When hole carriers in Ga₂TeS₄ (I4/m, tetragonal) is calculated with HSE06 with spin–orbit coupling, the thermopower S with 1e+18 carriers/cm³ at 900 K is 717 uV/K, the thermopower S with 1e+19 carriers/cm³ at 900 K is 519 uV/K, the thermopower S with 1e+20 carriers/cm³ at 900 K is 324 uV/K and the thermopower S with 1e+21 carriers/cm³ at 900 K is 147 uV/K.